DFT (PBEsol) run on SiZn4 (#87) finished: volume = 14.4 Å³/atom
HSE06 hybrid DFT run on In5Ga2P5As2 (R3m), +0.75% biaxial strain in the (0001) plane finished: volume = 25.2 Å³/atom
AM05 run on Ag3Pt (#221) finished: volume = 16.1 Å³/atom
HSE06 hybrid DFT run on MoTa4 (#166), uniaxially strained by +0.75% along [11-20] finished: volume = 17.5 Å³/atom
PET-OMat-S (machine-learned potential) run on ordered In0.6Al0.4N (#160) finished: volume = 13.8 Å³/atom
DFT-LDA run on Co2NiP6Si3 (#5) finished: volume = 16.1 Å³/atom
r2SCAN meta-GGA run on Br4Cs2F2KMo (#139) finished: volume = 31.4 Å³/atom
HSE06 hybrid DFT run on FrYSe2 (R-3m), -0.8% uniaxial strain along [11-20] finished: volume = 33.2 Å³/atom
SevenNet-0 (machine-learned potential) run on CoNi2 (#139), biaxial ε_∥ = -1%, (001) plane finished: volume = 10.8 Å³/atom
HSE06 hybrid DFT run on HgMgSeTe (#8) finished: volume = 30.9 Å³/atom
r2SCAN meta-GGA run on Co8N (#225) finished: volume = 10.3 Å³/atom
optB88-vdW run on AuCs3K2Sb2 (#166), biaxial ε_∥ = +2.4%, (0001) plane finished: volume = 43.5 Å³/atom
CHGNet 0.3.0+D3(BJ) (machine-learned potential) run on In3NaP2Te2 (#115) finished: volume = 31.1 Å³/atom
rVV10 run on I2O2Pb2Zn (#12) finished: volume = 25.0 Å³/atom
GFN1-xTB (tight binding) run on CoSi (Pnma), +0.5% uniaxial strain along [010] (remark: doubtful: it relaxed to a cell whose proportions differ from the given one's by over 8%) finished: volume = 12.6 Å³/atom
SCAN+rVV10 run on MgCd2ZnSe4 (R3m) finished: volume = 26.2 Å³/atom